Crystal, Symmetry, System, Method, Remark, Result
a free-standing (001) film of 6 cation layers cut from polar orthorhombic (Pca21) Hf0.5Zr0.5O2, -, "polar axis c, Hf and Zr in alternate planes, at +3% biaxial strain, bare, faces named by its polarization as cut", HSE06 on r²SCAN+rVV10 geometries, "not checked against measurements; the film left that phase as it relaxed, and what it became depends on the search", "surface excess energy per unit area, averaged over both sides and referenced to the equally strained crystal 1.217 J/m^2; energy relative to the unstrained bulk monoclinic (P21/c) phase 501.3 meV per cation; vacuum level offset ΔE_vac (positive polar face minus negative polar face) 0.00 eV"
FeB-type YPt, Pnma, "r2SCAN structure, axes b < c < a", r²SCAN + SOC, -, "(ρ₀λ)_a, constant mean free path 16.1 ×10⁻¹⁶ Ω m²; resistivity–mean free path product for transport along b, constant-λ approximation 15.2 ×10⁻¹⁶ Ω m²; product of bulk resistivity and electron mean free path for current along c, with constant mean free path 29.6 ×10⁻¹⁶ Ω m²; resistivity scaling figure of merit ρλ (constant-λ approximation, from orientation-averaged σ) 18.6 ×10⁻¹⁶ Ω m²"
hydroxyl-terminated α-Al2O3(0001) at a bridging OH coverage of 15.3 nm⁻², -, "surface O atom (bonded to H, and to P of the adsorbate; donating an H bond to O; 2.2 Å above the adsorbate-free surface's top heavy atom) beside reacted PF5 (split into F4HOP (with OH from the slab, with no bond to the surface) and F (on Al)), coverage = 0.73/nm2", r²SCAN on r²SCAN+rVV10 geometries, other products may be lower, "Bader charge on O in the ground state -1.44 e; QTAIM charge of O in the presence of the core hole, including the hole's charge -0.84 e"
reaction Ni(acac)* + H* → Ni* + Hacac* on Ni/Si-terminated NiSi(111), -, "Hacac: acetylacetone (enol), acac: acetylacetonate", harmonic transition-state theory on optB88-vdW//rev-vdW-DF2, "the same calculation in rev-vdW-DF2 missed its lab check on barriers; the barrier may be far too high, as the path may not begin at the reactant's lowest pose", "log10 of the forward reaction rate per site in s⁻¹ at unit coverages and 200 °C -1.9; log10 of the forward reaction rate per site in s⁻¹ at unit coverages and 300 °C 1.0; log10 of the forward reaction rate per site in s⁻¹ at unit coverages and 400 °C 3.0; log10 of the reverse rate constant in s⁻¹ at 300 °C, per site at unit coverages 9.9"
low-density a-InGaZnO4 model with ρ = 5.24 g·cm⁻³, -, "O atom (neighbours Ga at 1.88 Å (which has 4 O), Ga at 1.92 Å (5 O), In at 2.11 Å (4 O); 3.41 Å from the defect) at an O vacancy (charge 0; the missing O was bonded to 2 In and 2 Zn; nearest metals In at 1.8 Å, In at 2.2 Å, Zn at 2.5 Å and Zn at 2.6 Å)", LAK with a full core hole on r²SCAN geometries, such values missed their lab check; a learned potential made the glass, "O K-edge XAS onset shift vs. the same atom in the defect-free structure 0.03 eV; ΔE_centroid (O K-edge XAS, relative to the same atom without the defect) 0.50 eV"
CHC(O)CCO* → CHC(C)O* + CO* on Ir(211), -, -, optB88-vdW//rev-vdW-DF2, not checked against measurements, ΔrE for separately adsorbed species -1.75 eV
gaseous SiCpF3, -, -, PBE0-D3(BJ), -, dipole moment μ 2.16 D; energy of the highest occupied molecular orbital -6.97 eV; theoretical E_gap (HOMO-LUMO) 5.99 eV; E_ZPVE 245.0 kJ mol⁻¹; standard molar entropy S°_m(298 K) 380 J/(mol K); harmonic frequency of the strongest IR band 964 cm⁻¹
Mo(C6H6) on the (110) surface of molybdenum precovered with 10.7 oxygen atoms per nm², -, slab area 1.12 × 10⁻¹⁴ cm² per cell, RPBE//rev-vdW-DF2, the same calculation in rev-vdW-DF2 missed its lab check on clean surfaces; the layer has a lower arrangement that the search missed, "E_form (ref. Mo(s), CH4(g), H2(g)) 7.45 eV"
orthorhombic-phase Hf0.5Zr0.5O2 with TiN(111) top and bottom electrodes and 5.6 O atoms added per nm², -, "O atom (bonded to 3 Ti at 2.08 to 2.16 Å, 1 Al at 2.11 Å and 1 Hf at 2.15 Å; bonded to the added Al; 1.2 Å outside the electrode's outer plane that the polarization points towards) at Al on N's site (in the electrode's outer plane that the polarization points towards) in a stack", PBEsol ΔSCF on r²SCAN geometries, atoms' shifts narrowly missed their lab check; one small model of the interface; the oxide has a head-to-head domain wall; includes a wider rearrangement of the stack; atoms move off their sites; the shift's zero is unsure by a few tenths of an eV, core-level O 1s binding-energy shift (relative to the mean line 3 to 5.5 Å from the metal in the orthorhombic Hf0.5Zr0.5O2 without the defect) 0.13 eV; initial-state part of the O 1s shift (relative to the mean line 3 to 5.5 Å from the metal in the orthorhombic Hf0.5Zr0.5O2 without the defect) 0.50 eV; final-state (screening) part of the O 1s shift (relative to the mean line 3 to 5.5 Å from the metal in the orthorhombic Hf0.5Zr0.5O2 without the defect) -0.37 eV
"IrSi(011) surface reaction cyclo[CH2CH2CH2CH2CH]* → cyclo[CH2CH2CH2CHCH]* + H* (silicon termination, unit cell with b < a < c)", -, -, harmonic transition-state theory on rev-vdW-DF2, this method missed its lab check on barriers, "log10 k_fwd (s⁻¹) at 200 °C 3.8; log10 k_fwd (s⁻¹) at 300 °C 5.4; log10 k_fwd (s⁻¹) at 400 °C 6.5; log10 of the reverse rate constant in s⁻¹ at 300 °C, per site at unit coverages 8.2"
gaseous tetrakis(diethylamido)titanium (Ti(NEt2)4), -, "N atom (bonded to 2 C and Ti; one of 4 alike), single molecule in vacuum", r²SCAN+rVV10, -, length of the shortest nitrogen–carbon bond 1.45 angstrom; longest N-C bond distance 1.46 angstrom; bond distance R(N–Ti) 1.92 angstrom
beta-Si3N4 (0001) with 6.0 OH and 6.0 NH groups per nm², -, "reaction O-H* + Ru(EtCp)2 → O-Ru(EtCp)* + EtCpH (Ru(EtCp)2 = bis(ethylcyclopentadienyl)ruthenium) at a full inhibitor layer of (dimethylamino)trimethylsilane (bound by SiMe3(NMe2) + H* → SiC3H9* + C2H7N; 2.0 per nm²), less one molecule per cell,, 1.50 nm² surface unit cell, gas-phase pressure of 10 Pa", transition-state theory on rev-vdW-DF2//r²SCAN+rVV10, not checked against measurements; the slab has a lower form; with estimated vibrations, "Arrhenius desorption energy E_des of the gaseous product, T = 250 °C 1.43 eV; log10(k_des/s⁻¹) of the gaseous product at 250 °C 5.9"
hcp Co, -, S_Co, DFT-PBEsol, -, m_loc (solute) 0.1 μB; total magnetization change on defect formation -2.0 μB
Si-doped brookite TiO2 (1 Si on Ti sites per 8 f.u.), -, "sp. gr. P1, zero external stress", r²SCAN+rVV10, not checked against measurements; the brookite cell's phonons weren't tested, average distance from Ti to its bonded neighbors 1.941 angstrom; effective coordination number (ECoN) of Ti 5.8; average distance from Si to its bonded neighbors 1.797 angstrom; effective coordination number (ECoN) of Si 6
the reaction CH3CH* → CH3C* + H* on Si-terminated NiSi2(111), -, -, harmonic transition-state theory on optB88-vdW//rev-vdW-DF2, the same calculation in rev-vdW-DF2 missed its lab check on barriers, "log10 k_fwd (s⁻¹) at 200 °C -1.9; log10 k_fwd (s⁻¹) at 300 °C 0.7; log10 k_fwd (s⁻¹) at 400 °C 2.6; log10 of the reverse rate constant in s⁻¹ at 300 °C, per site at unit coverages 4.2"
adsorbate-free Ru(0001) against non-crystalline Si3N4 with 4.3 NH2 and 4.3 NH per square nanometre, -, "initial uptake of bis(ethylcyclopentadienyl)ruthenium after the inhibitor benzotriazole (100 Pa; a layer with a one-molecule gap in each cell wherever it stays), at 10 Pa precursor", transition-state theory on rev-vdW-DF2//r²SCAN+rVV10 (no better than guessing on published processes), "this method missed its lab check on sticking probabilities; first steps on ideal surfaces, not a film's selectivity; one patch of a glass that a learned potential made; the slab has a lower form; this approach missed its lab check on selectivity; uptake on Ru(0001) may be too high", decadic logarithm of the uptake rate ratio r(Ru(0001))/r(Si3N4) at 150 °C 28.8; decadic logarithm of the uptake rate ratio r(Ru(0001))/r(Si3N4) at 250 °C 24.3; decadic logarithm of the uptake rate ratio r(Ru(0001))/r(Si3N4) at 350 °C 21.2
"otherwise clean Si0.5Ge0.5(001)-2×1, strained to the lattice of Si (−2.0%)", -, "reaction H* + H* → H2(g) (recombinative desorption) at neighbouring atoms of two dimers in one row (Si-H and Ge-H), 2.36 nm² cell", transition-state theory on rev-vdW-DF2//r²SCAN+rVV10, r2SCAN+rVV10 missed its lab check on barriers; a higher saddle may lie on the way; one random arrangement of the alloy, log10 k (k in s⁻¹) at 400 °C 1.1; log10 k (k in s⁻¹) at 600 °C 4.1; log10 k (k in s⁻¹) at 800 °C 6.0; log10 k (k in s⁻¹) at 1000 °C 7.3
amorphous SiO2 surface with an OH density of 4.1 nm⁻², -, "reaction O-H* + AlEt3 → O-AlEt2* + C2H6 (AlEt3 = triethylaluminium), 1.45 nm² of surface per supercell", rev-vdW-DF2//r²SCAN+rVV10, r2SCAN+rVV10 missed its lab check on barriers; one patch of a glass that a learned potential made; the slab has a lower form, transition-state energy relative to the adsorbed state 0.15 eV; ΔETS (vs. separated reactants) -0.88 eV
CuAu-I AlAs2Ga, -, "Sb_As, atomically ordered alloy", r²SCAN with HSE06 band edges, -, sole stable charge state 0.00 e
wurtzite AlN with Gd on 33.3% of the cation sites, -, "(0001) film at +3% biaxial strain, one quasi-random Al32Gd16N48 cell, uniform polarization reversal through the layered hexagonal structure", HSE06 on r²SCAN+rVV10 geometries, 4f levels left out, theoretical band gap (at the transition state) 2.37 eV
Al, Fm-3m, Cd on Al's site at the coherent twin boundary on (111), r²SCAN (VASP), -, "net atomic charge of Cd from Bader analysis, site nearest the fault plane -0.8 e; minimum Cd–Al separation for the site nearest the fault plane 2.867 angstrom; distance of the Cd atom from its nominal position when occupying the site nearest the fault plane 0.00 angstrom; Q_Bader(Cd), far from the fault -0.8 e; shortest nearest-neighbour distance d(Cd–Al) at a site remote from the fault 2.864 angstrom; off-center displacement of Cd far from the fault 0.00 angstrom"
rutile TiO2 with 2 Ti replaced by Sc and 1 oxygen vacancy in a supercell of 8 formula units, -, "lowest-energy configuration found, (001) film under +2% biaxial strain, space group Imm2, ideal rutile axes with a ≤ b", DFT-PBEsol, the same calculation in r2SCAN+rVV10 missed its lab check; r2SCAN+rVV10 missed a lab check of how strain shifts anatase's soft mode; undoped rutile TiO2 comes out much too soft, soft-mode frequency along the a axis 84 cm⁻¹; soft phonon frequency for polarization along b 84 cm⁻¹; ω_soft (E ∥ c) 262 cm⁻¹; soft-mode fraction of the ionic dielectric constant along a 0.17; soft-mode fraction of the ionic dielectric constant along b 0.17; relative weight of the soft mode in the phonon part of the permittivity (E ∥ c) 0.60
NW, #221, Cu_W, RPBE on r²SCAN geometries, not checked against measurements, dissolution energy of Cu with elemental bulk Cu and W as reference states 2.94 eV
monoclinic (P21/c) HfO2 with Sc on 6.25% of the cation sites and Ta on 6.25% of the cation sites, -, "stress-free, one quasi-random Hf28Sc2Ta2O64 cell", DFT (LDA), not checked against measurements, "pseudocubic lattice parameter, shortest axis 5.037 angstrom; second-longest pseudocubic lattice parameter 5.131 angstrom; largest pseudocubic lattice parameter 5.204 angstrom"
amorphous Ta2O5 surface with an OH density of 4.7 nm⁻², -, "reaction HfCp2Me2 → Hf(C5H5)2Me* + Me* (HfCp2Me2 = bis(cyclopentadienyl)dimethylhafnium), 1.27 nm² surface unit cell, gas-phase pressure of 10 Pa", transition-state theory on HSE06-D3(BJ)//r²SCAN+rVV10, "r2SCAN+rVV10 missed its lab check on sticking probabilities; one patch of a glass that a learned potential made; the product can fall back, so it assumes a further step that takes 1 s; the slab has a lower form; with estimated vibrations", "log10(net TOF / s⁻¹) at 150 °C, without competing reactions 2.3; log10(net TOF / s⁻¹) at 250 °C, without competing reactions 1.2; log10(net TOF / s⁻¹) at 350 °C, without competing reactions -1.4; log10(net TOF / s⁻¹) at 450 °C, without competing reactions -3.4"
an isolated pair of neutral Ca and Ti atoms, -, "lowest electronic state found, head-on collision, by centre-of-mass energy", scalar-relativistic CCSD(T), not checked against measurements, minimum approach distance at an energy of 10 eV 1.547 angstrom; minimum approach distance at an energy of 30 eV 1.255 angstrom; minimum approach distance at an energy of 100 eV 0.949 angstrom; minimum approach distance at an energy of 300 eV 0.713 angstrom; minimum approach distance at an energy of 1000 eV 0.4831 angstrom; minimum approach distance at an energy of 3000 eV 0.3208 angstrom
a-InGaO (In:Ga = 1:1), -, "In atom (bonded to 4 O; 3.15 Å from the defect) at an O vacancy (charge 0; the missing O was bonded to 3 In and 1 Ga; nearest metals Ga at 1.7 Å, In at 2.0 Å, In at 2.5 Å, In at 2.7 Å and In at 3.2 Å)", HSE06 on r²SCAN geometries, "such values missed their lab check, which had only other elements; a learned potential made the glass; it may ionize in a larger cell", ¹¹⁵In quadrupolar coupling constant C_Q 290 MHz
hexafluoroacetylacetone (enol) adsorbed on bare RuAl(110), -, "non-dissociative adsorption, θ = 1.00 nm⁻²", vdW-DF2, the same calculation in r2SCAN+rVV10 missed its lab check, adsorption energy E_ads (negative = exothermic) -1.16 eV
wurtzite OZn, #186, "S_O–H_i complex, charge +1, Cs symmetry, local vibrational mode: the 4th highest of 4 found about its light atoms, mostly of atoms other than the defect's H, in a phonon gap", DFT-r2SCAN, "its lab check passed, but had no case like this; further local modes may be missing", vibrational frequency in the harmonic approximation 327 cm⁻¹; harmonic LVM frequency ω after D-for-H substitution at the defect 323 cm⁻¹; harmonic LVM frequency with one ¹⁶O located 0.98 Å from the defect H replaced by ¹⁸O 316 cm⁻¹
eta2-AlCu, -, "monocrystalline with (001) top facet, current flow in the plane of that facet and normal to [010], zero surface specularity", r²SCAN + a Boltzmann size-effect model, not checked against measurements; its bulk resistivity comes from a calculation that missed its lab check, "line resistivity at 295 K (5 nm CD, aspect ratio 1) 39.3 μΩ·cm; line resistivity at 295 K (10 nm CD, aspect ratio 1) 22.3 μΩ·cm; line resistivity at 295 K (20 nm CD, aspect ratio 1) 13.7 μΩ·cm"
aqueous-phase ligand substitution step [Pt(H2O)4]²⁺ + NH3 ⇄ [Pt(NH3)(H2O)3]²⁺ + H2O, -, -, DLPNO-CCSD(T)/CBS//B3LYP-D4 plus ωB97M-V/SMD solvation with no outer waters, the same calculation in ωB97M-V/SMD missed its lab check; the method's mean absolute error on like measurements is 9.5 log units, log10 of the association constant at 25 °C 17.5
tetragonal perovskite BaO3Ti, -, Ru_Ba, r²SCAN with HSE06 band edges, the perfect host is probably unstable at 0 K; a charge may not be stable; a further charge may be stable; the carriers may be the host's own, max. stable charge state q 6 e